Computed values

Formula; Space group; Case; Functional; Remark; ω_max(Γ) [cm-1]
RbMgCl3; Pm-3m; -1% biaxial strain in the (110) plane; HSE06; without LO-TO splitting; 272
HfCuGa2; P4/mmm; -; HSE06; without LO-TO splitting; 216
NbRhCu4; F-43m; at 9 GPa; HSE12; without LO-TO splitting; 410
hexagonal Gd2O2S; P-3m1; -; PBEsol; without LO-TO splitting; 434